First-principles data

According to PET-MAD-S 1.6 (machine-learned potential), cubic BaSnO₃ (Pm3̄m, #221) has a shear modulus (Hill average) of 103.8 GPa, a Young's modulus (Hill average) of 254.1 GPa, an elastic constant C11 of 295.6 GPa, an elastic constant C12 of 82.30 GPa and an elastic constant C44 of 101.9 GPa. Measurements on it find a shear modulus of 99.9 GPa (ceramic, 298 K, 95% dense) and a Young's modulus of 244 GPa (cubic, ceramic).
According to PET-OMAD-S (machine-learned potential), InAlO3 (P63/mmc) (-0.75% biaxial strain in the (0001) plane) has a volume of 10.8 Å³ per atom.
According to GGA-PBEsol, Cs₄PF (Pmn2₁, #31) ((001) in-plane biaxial strain of +1.5%) has a volume of 44.8 Å³ per atom.
At the DFT-LDA level, MoTiC₂ (P3̄m1, #164) shows a calculated band gap of 0.00 eV.
At the revTPSS level, HfRuSi (P-62m) (remark: doubtful: it includes the strain energy of another functional's geometry) shows an energy of formation of -1.00 eV per atom.
At the SCAN level, ordered Sc₀.₅In₀.₅N (R3̄m, #166) shows a hole mass (harmonic mean over directions) of 0.420 m_e.
At the DFT-LDA level, AsB3O6 (C2) shows a volume of 10.4 Å³ per atom.
At the rigid-ion Morse (force field) level, ordered BaZr₀.₅Ti₀.₅O₃ (P4/mmm, #123) (at p = 8 GPa) shows a volume of 13.3 Å³ per atom.
At the EAM (force field) level, FeCo3PtNi3 (P4mm) (+1% uniaxial strain along [001]) shows a volume of 11.4 Å³ per atom.
At the MACE-MPA-0 (machine-learned potential) level, Cu2InSb (Pmma) shows an energy of formation of 0.00 eV per atom.
According to revPBE, Pb₆S₅Se (C2/m, #12) (remark: doubtful) has a hole mass (harmonic mean over directions) of 0.144 m_e.
According to MACE-MPA-0 (machine-learned potential), CoTa2O6 (P42/mnm) (+1.5% uniaxial strain along [100], other dimensions held) has an energy relative to the unstrained cell of 1.902 meV/atom and a uniaxial stress, positive in tension of 3.410 GPa.
At the DFT-LDA level, trigonal Te shows a lattice constant a of 4.280 Å, a lattice constant c of 5.943 Å, a density of 6.743 g/cm³ and a mean distance to the nearest neighbour of 2.911 Å. In experiments on it, a = 4.457, c = 5.929 Å (hexagonal (A8), 293 K) and the density is 6.25 g/cm³ (hexagonal-rhombohedral).
At the DFT-LDA level, BaVSe₃ (P6₃/mmc, #194) (FM ordering) shows a net moment of 0.15 μB per atom.
According to GGA-PBE, zinc blende SnC (F4̄3m, #216) (at p = 12 GPa) has a lattice constant a of 4.953 Å, a density of 7.144 g/cm³, a mean distance to the nearest neighbour of 2.145 Å, a shortest distance from C to its first shell of neighbours of 2.145 Å, a longest distance from C to its first shell of neighbours of 2.145 Å and a change in volume of -7.796 %.
According to MACE-MPA-0 (machine-learned potential), Y₄InN₅ (R3̄m, #166) has an elastic constant C44 of 88.20 GPa, a Poisson's ratio (Hill average) of 0.238, a longitudinal speed of sound in a polycrystal of 6.790 km/s, a transverse speed of sound in a polycrystal of 3.982 km/s and an elastic Debye temperature of 539.3 K.